DFT (r2SCAN) gives rhombohedral TaVC$_2$ in R$\bar{3}$m, no. 166 a cell volume per atom of 10.1 Å³/atom.
DFT (r2SCAN) predicts that orthorhombic HoCoSi in Pnma, no. 62 has an E$_f$ of -0.70 eV/atom.
r2SCANh predicts that orthorhombic Be$_3$P$_2$ in Cmmm, no. 65 has an E$_f$ of -0.32 eV/atom.
DFT (r2SCAN) predicts that the orthorhombic SnSi$_2$N$_2$ (510) surface in Cmc2$_1$, no. 36 has a surface formation energy of 1.54 J/m2.
anisotropic Eliashberg theory in r2SCAN predicts that orthorhombic TiNb$_2$B in Pmmn, no. 59 (spin-orbit: if heavy) has an anisotropic Migdal–Eliashberg critical temperature T$_c$ (r²SCAN, SOC-corrected where applicable) of 10.7 K.
DFT (r2SCAN) gives TiMoC2 in P21/c a shear modulus G of 199 GPa and an E of 487 GPa.
DFT (r2SCAN) predicts that tetragonal Y$_3$Cu$_2$O$_6$ in I4/mmm, no. 139 has a ρ$_{calc}$ of 6.07 g/cm³, a ΔE vs. competing phases of 105 meV/atom, an atomisation energy per atom of 6.13 eV/atom and an electronic DOS g(E$_F$) of 0.09 per eV per atom.
DFT (r2SCAN) gives HfZr5N8 in P21/m a magnetization M of 0.00 μ_B/atom.